- zinc-blende GeSi (space group F-43m), Mg on Ge's site: r²SCAN with HSE06 band edges (remark: a charge may not be stable) zero phonon line (electron capture at charge 0) 0.67 eV, relaxation energy (electron capture at charge 0) 0.09 eV, mean phonon energy (electron capture at charge 0) 37 meV, lower bound on the Huang Rhys factor (electron capture at charge 0) 2.5, classical barrier to nonradiative capture (electron capture at charge 0) 0.87 eV, emission width at 300 K (electron capture at charge 0) 0.18 eV
- wurtzite AlN (space group P63mc), C on Al's site: DD-RSH-CAM (remark: a charge may not be stable; this method missed its lab check on levels) zero phonon line (hole capture at charge 0) 4.48 eV, relaxation energy (hole capture at charge 0) 1.34 eV, mean phonon energy (hole capture at charge 0) 82 meV, lower bound on the Huang Rhys factor (hole capture at charge 0) 16.3, classical barrier to nonradiative capture (hole capture at charge 0) 1.83 eV, emission peak if radiative (hole capture at charge 0) 3.14 eV
- ordered Hf₀.₅Zr₀.₅O₂ (space group #2), Er substituting for Hf, an ordered alloy: r²SCAN with HSE06 band edges + a polaron self-interaction correction (remark: a charge may not be stable; this method missed its lab check on levels) zero phonon line (electron capture at charge 0) 4.67 eV, relaxation energy (electron capture at charge 0) 1.03 eV, mean phonon energy (electron capture at charge 0) 50 meV, lower bound on the Huang Rhys factor (electron capture at charge 0) 20.6, classical barrier to nonradiative capture (electron capture at charge 0) 3.23 eV, emission width at 300 K (electron capture at charge 0) 0.62 eV
- diamond-cubic Ge (space group Fd-3m), interstitial Ta: DD-RSH-CAM (remark: an unsure finite-size correction; a lower state may be missing; this method missed its lab check on levels) zero phonon line (hole capture at charge 0) 0.51 eV
- ordered Ge₀.₂₅Si₀.₇₅ (space group #115), Fe interstitial, an ordered alloy: r²SCAN with HSE06 band edges (remark: a lower state may be missing; this method missed its lab check on levels) zero phonon line (electron capture at charge +1) 0.60 eV, relaxation energy (electron capture at charge +1) 0.13 eV, emission width at 300 K (electron capture at charge +1) 0.20 eV
- ordered In₀.₁₂₅Al₀.₈₇₅N (space group #8), Na substituting for In, an ordered alloy: DD-RSH-CAM zero phonon line (electron capture at charge -1) 2.64 eV, relaxation energy (electron capture at charge -1) 0.77 eV, mean phonon energy (electron capture at charge -1) 74 meV, lower bound on the Huang Rhys factor (electron capture at charge -1) 10.5, classical barrier to nonradiative capture (electron capture at charge -1) 1.13 eV, emission peak if radiative (electron capture at charge -1) 1.87 eV
- sinoite (Si₂ON₂), Ca substituting for Si: r²SCAN with HSE06 band edges + a polaron self-interaction correction zero phonon line (electron capture at charge -1) 3.71 eV, relaxation energy (electron capture at charge -1) 1.18 eV, mean phonon energy (electron capture at charge -1) 85 meV, classical barrier to nonradiative capture (electron capture at charge -1) 1.35 eV, emission width at 300 K (electron capture at charge -1) 0.78 eV
- 4H-SiC (space group #186), Ti substituting for C, on the 2b site with 4 Si neighbours at a mean 1.88 Å: HSE06 (remark: this method missed its lab check on levels) zero phonon line (electron capture at charge +2) 1.61 eV, relaxation energy (electron capture at charge +2) 0.29 eV, mean phonon energy (electron capture at charge +2) 86 meV, lower bound on the Huang Rhys factor (electron capture at charge +2) 3.4, classical barrier to nonradiative capture (electron capture at charge +2) 1.48 eV, emission peak if radiative (electron capture at charge +2) 1.32 eV
- B₄C (space group #8), Sn substituting for C, on the 2a site with 6 B neighbours at a mean 1.74 Å: r²SCAN with HSE06 band edges zero phonon line (hole capture at charge -2) 3.33 eV, relaxation energy (hole capture at charge -2) 0.46 eV, mean phonon energy (hole capture at charge -2) 78 meV, lower bound on the Huang Rhys factor (hole capture at charge -2) 5.8, classical barrier to nonradiative capture (hole capture at charge -2) 4.53 eV, emission width at 300 K (hole capture at charge -2) 0.47 eV
- ordered Sc₀.₁₂₅Al₀.₈₇₅N (space group #8), Na substituting for Sc, an ordered alloy: r²SCAN with HSE06 band edges + a polaron self-interaction correction zero phonon line (electron capture at charge -1) 2.92 eV, relaxation energy (electron capture at charge -1) 0.65 eV, mean phonon energy (electron capture at charge -1) 77 meV, lower bound on the Huang Rhys factor (electron capture at charge -1) 8.5, classical barrier to nonradiative capture (electron capture at charge -1) 1.99 eV, emission width at 300 K (electron capture at charge -1) 0.55 eV
- ordered Ga₀.₁₂₅Al₀.₈₇₅N (space group #8), Zn substituting for Al, an ordered alloy, on the 2a site with 4 N neighbours at a mean 1.90 Å: DD-RSH-CAM (remark: a lower state may be missing; this method missed its lab check on levels) zero phonon line (electron capture at charge 0) 4.58 eV, relaxation energy (electron capture at charge 0) 0.85 eV, mean phonon energy (electron capture at charge 0) 70 meV, lower bound on the Huang Rhys factor (electron capture at charge 0) 12.1, classical barrier to nonradiative capture (electron capture at charge 0) 4.11 eV, emission peak if radiative (electron capture at charge 0) 3.74 eV
- CuAu-ordered Ga₀.₅Al₀.₅As (space group #115), Ru interstitial, an ordered alloy: r²SCAN with HSE06 band edges (remark: a lower state may be missing) zero phonon line (electron capture at charge +1) 1.07 eV, relaxation energy (electron capture at charge +1) 0.19 eV, mean phonon energy (electron capture at charge +1) 26 meV, lower bound on the Huang Rhys factor (electron capture at charge +1) 7.2, classical barrier to nonradiative capture (electron capture at charge +1) 1.04 eV, emission width at 300 K (electron capture at charge +1) 0.24 eV
- greenockite (CdS), Zr substituting for Cd: r²SCAN+rVV10 with HSE06 band edges + a polaron self-interaction correction zero phonon line (hole capture at charge +1) 1.78 eV, relaxation energy (hole capture at charge +1) 0.37 eV, mean phonon energy (hole capture at charge +1) 37 meV, lower bound on the Huang Rhys factor (hole capture at charge +1) 10.2, classical barrier to nonradiative capture (hole capture at charge +1) 1.31 eV, emission width at 300 K (hole capture at charge +1) 0.35 eV
- α-As₂Te₃ (space group #12), Sn substituting for As, on the 4i site with 6 Te neighbours at a mean 2.87 Å: r²SCAN+rVV10 with HSE06 band edges (remark: a charge may not be stable; this method missed its lab check on levels) zero phonon line (hole capture at charge -1) 0.49 eV, relaxation energy (hole capture at charge -1) 0.09 eV, emission width at 300 K (hole capture at charge -1) 0.16 eV
- B-Nb₂O₅, Mo substituting for Nb: r²SCAN with HSE06 band edges zero phonon line (hole capture at charge 0) 3.14 eV, relaxation energy (hole capture at charge 0) 0.77 eV, mean phonon energy (hole capture at charge 0) 82 meV, lower bound on the Huang Rhys factor (hole capture at charge 0) 9.3, classical barrier to nonradiative capture (hole capture at charge 0) 1.83 eV, emission width at 300 K (hole capture at charge 0) 0.62 eV
- YAl3N4 (space group Cm), Mn on Y's site, an ordered alloy: DD-RSH-CAM (remark: this method missed its lab check on levels) zero phonon line (electron capture at charge 0) 2.14 eV, relaxation energy (electron capture at charge 0) 0.82 eV, mean phonon energy (electron capture at charge 0) 87 meV, lower bound on the Huang Rhys factor (electron capture at charge 0) 9.5, classical barrier to nonradiative capture (electron capture at charge 0) 0.54 eV, emission peak if radiative (electron capture at charge 0) 1.32 eV
- GaP, Sb substituting for Ga: DD-RSH-CAM zero phonon line (electron capture at charge +2) 1.20 eV, relaxation energy (electron capture at charge +2) 0.33 eV, mean phonon energy (electron capture at charge +2) 37 meV, lower bound on the Huang Rhys factor (electron capture at charge +2) 8.9, classical barrier to nonradiative capture (electron capture at charge +2) 0.58 eV, emission peak if radiative (electron capture at charge +2) 0.87 eV
- cubic CaF₂, Ta interstitial: r²SCAN with HSE06 band edges (remark: a lower state may be missing; an unsure finite-size correction) zero phonon line (hole capture at charge +2) 5.71 eV, relaxation energy (hole capture at charge +2) 1.18 eV, mean phonon energy (hole capture at charge +2) 56 meV, lower bound on the Huang Rhys factor (hole capture at charge +2) 20.9, classical barrier to nonradiative capture (hole capture at charge +2) 4.35 eV, emission width at 300 K (hole capture at charge +2) 0.68 eV
- α-Ga₂O₃, C interstitial: r²SCAN with HSE06 band edges (remark: a lower state may be missing) zero phonon line (hole capture at charge -1) 4.03 eV, relaxation energy (hole capture at charge -1) 1.38 eV, mean phonon energy (hole capture at charge -1) 75 meV, lower bound on the Huang Rhys factor (hole capture at charge -1) 18.4, classical barrier to nonradiative capture (hole capture at charge -1) 1.28 eV, emission width at 300 K (hole capture at charge -1) 0.80 eV
- 2H-WS₂ (space group #194), H substituting for S: r²SCAN+rVV10 with HSE06 band edges (remark: this method missed its lab check on levels) zero phonon line (hole capture at charge -1) 1.03 eV, relaxation energy (hole capture at charge -1) 0.16 eV, mean phonon energy (hole capture at charge -1) 56 meV, classical barrier to nonradiative capture (hole capture at charge -1) 1.23 eV, emission width at 300 K (hole capture at charge -1) 0.25 eV
- ferroelectric LiTaO₃, Ti substituting for Li: HSE06 (remark: this method missed its lab check on levels) zero phonon line (hole capture at charge +2) 3.71 eV, relaxation energy (hole capture at charge +2) 1.17 eV, mean phonon energy (hole capture at charge +2) 75 meV, lower bound on the Huang Rhys factor (hole capture at charge +2) 15.7, classical barrier to nonradiative capture (hole capture at charge +2) 1.37 eV, emission peak if radiative (hole capture at charge +2) 2.53 eV
- α-Si3N4 (space group P31c), interstitial As: HSE06 (remark: a lower state may be missing; this method missed its lab check on levels) zero phonon line (hole capture at charge -1) 3.41 eV, relaxation energy (hole capture at charge -1) 1.12 eV, mean phonon energy (hole capture at charge -1) 67 meV, lower bound on the Huang Rhys factor (hole capture at charge -1) 16.7, classical barrier to nonradiative capture (hole capture at charge -1) 1.16 eV, emission peak if radiative (hole capture at charge -1) 2.28 eV
- 2H-WSe₂, Fe substituting for W: DD-RSH-CAM (remark: a less sure level; this method missed its lab check on levels) zero phonon line (electron capture at charge 0) 0.85 eV, relaxation energy (electron capture at charge 0) 0.02 eV, emission peak if radiative (electron capture at charge 0) 0.83 eV, emission width at 300 K (electron capture at charge 0) 0.08 eV
- rutile GeO₂ (space group #136), Ga substituting for Ge: DD-RSH-CAM (remark: a lower state may be missing; this method missed its lab check on levels) zero phonon line (electron capture at charge 0) 3.80 eV, relaxation energy (electron capture at charge 0) 1.56 eV, mean phonon energy (electron capture at charge 0) 59 meV, lower bound on the Huang Rhys factor (electron capture at charge 0) 26.3, classical barrier to nonradiative capture (electron capture at charge 0) 0.81 eV, emission peak if radiative (electron capture at charge 0) 2.24 eV
- ZnSe, Cr substituting for Zn: r²SCAN with HSE06 band edges (remark: this method missed its lab check on levels) zero phonon line (electron capture at charge +1) 1.60 eV, relaxation energy (electron capture at charge +1) 0.29 eV, mean phonon energy (electron capture at charge +1) 22 meV, lower bound on the Huang Rhys factor (electron capture at charge +1) 13.0, classical barrier to nonradiative capture (electron capture at charge +1) 1.48 eV, emission width at 300 K (electron capture at charge +1) 0.30 eV
- alpha-GeSe (space group Pnma), interstitial Ru: DD-RSH-CAM (remark: a lower state may be missing; a charge may not be stable; this method missed its lab check on levels) zero phonon line (electron capture at charge +1) 0.68 eV, relaxation energy (electron capture at charge +1) 0.24 eV, mean phonon energy (electron capture at charge +1) 19 meV, lower bound on the Huang Rhys factor (electron capture at charge +1) 12.2, classical barrier to nonradiative capture (electron capture at charge +1) 0.21 eV, emission peak if radiative (electron capture at charge +1) 0.44 eV
- B-Ta2O5 (space group C2/c), interstitial Si: DD-RSH-CAM (remark: a lower state may be missing; this method missed its lab check on levels) zero phonon line (hole capture at charge +3) 4.56 eV, relaxation energy (hole capture at charge +3) 1.15 eV, mean phonon energy (hole capture at charge +3) 82 meV, lower bound on the Huang Rhys factor (hole capture at charge +3) 13.9, classical barrier to nonradiative capture (hole capture at charge +3) 2.53 eV, emission peak if radiative (hole capture at charge +3) 3.41 eV
- tausonite (SrTiO₃), Ni interstitial: DD-RSH-CAM (remark: a lower state may be missing; this method missed its lab check on levels) zero phonon line (hole capture at charge +1) 3.15 eV, relaxation energy (hole capture at charge +1) 1.52 eV, mean phonon energy (hole capture at charge +1) 66 meV, lower bound on the Huang Rhys factor (hole capture at charge +1) 23.1, classical barrier to nonradiative capture (hole capture at charge +1) 0.43 eV, emission peak if radiative (hole capture at charge +1) 1.63 eV
- ordered In₀.₇₅Al₀.₂₅As (space group #215), Na substituting for Al, an ordered alloy: DD-RSH-CAM (remark: may be too deep; not converged with the cell's size; a charge may not be stable) zero phonon line (electron capture at charge -1) 0.60 eV, relaxation energy (electron capture at charge -1) 0.24 eV, mean phonon energy (electron capture at charge -1) 15 meV, lower bound on the Huang Rhys factor (electron capture at charge -1) 15.4, classical barrier to nonradiative capture (electron capture at charge -1) 0.14 eV, emission peak if radiative (electron capture at charge -1) 0.37 eV
- 2H-MoTe₂, Ru substituting for Mo: DD-RSH-CAM zero phonon line (electron capture at charge +1) 0.75 eV, relaxation energy (electron capture at charge +1) 0.09 eV, mean phonon energy (electron capture at charge +1) 20 meV, lower bound on the Huang Rhys factor (electron capture at charge +1) 4.5, classical barrier to nonradiative capture (electron capture at charge +1) 1.18 eV, emission peak if radiative (electron capture at charge +1) 0.66 eV
- tetragonal PbTiO3 (space group P4mm), P on Ti's site: r²SCAN with HSE06 band edges + a polaron self-interaction correction (remark: a charge may not be stable; this method missed its lab check on levels) zero phonon line (hole capture at charge 0) 2.77 eV, relaxation energy (hole capture at charge 0) 0.66 eV, mean phonon energy (hole capture at charge 0) 74 meV, lower bound on the Huang Rhys factor (hole capture at charge 0) 8.9, classical barrier to nonradiative capture (hole capture at charge 0) 1.68 eV, emission width at 300 K (hole capture at charge 0) 0.55 eV
- GaAs, K substituting for Ga: DD-RSH-CAM (remark: a charge may not be stable) zero phonon line (hole capture at charge -2) 0.80 eV